Simulation summary

amorphous Al3O3N, reaction Al-N + NH3 → Al-NH2 + H-N of one molecule with one Al-N bond, at one 1.88 Å bond picked for a low transition state and for a low product, with the attacked Al bonded to 4 O and 1 N, and the leaving N to 4 Al at angles of 89°, 109° and 110° to the bond, in the product | r²SCAN+rVV10 (remark: a learned potential made the glass; other bonds change too; the attacked bond doesn't fully break) | d(Al–N) between the attacked and leaving atoms: 1.99 Å | d(Al–N) between the attacked atom and the N from the molecule: 1.97 Å | r(N_mol···H_transferred): 2.65 Å | interatomic distance between the departing N and the migrating H: 1.02 Å